r2SCAN predicts that Ba2SrFe2SnO9 (space group P-3m1, #164) (remark: doubtful: the cell and its end members may not have kept one structure) has a Sr3Fe2SnO9–Ba3Fe2SnO9 mixing energy (P-3m1 endmembers as reference) of 2.025 meV per atom.
rSCAN gives BaSr2Fe2SnO9 (space group P-3m1, #164) (remark: doubtful: it includes the strain energy of another functional's geometry) a Sr3Fe2SnO9–Ba3Fe2SnO9 mixing energy (P-3m1 endmembers as reference) of 6.324 meV per atom.